Simulation summary

When the (100) surface of BaMgO2 (P4/nmm) (5.9 Å film) is calculated with DFT-HSE06, the computed smallest direct gap is 3.569 eV.
When FrYO$_{2}$ (11-20) (P6$_{3}$/mmc) (t$_{film}$ = 5.3 Å) is calculated with HISS, the computed smallest direct gap is 2.877 eV.